{"compound": "MnPtZnGa", "space_group": "I-4m2, no. 119", "method": "r2SCAN", "unscreened plasma energy of free electrons [eV]": 3.58, "least unscreened plasma energy over polarisations [eV]": 3.24, "lowest plasmon [eV]": 15.93, "sunlight absorbed by an opaque piece [%]": 44, "daylight through a 10 nm film [%]": 16, "width of hyperbolic range [eV]": 0.00}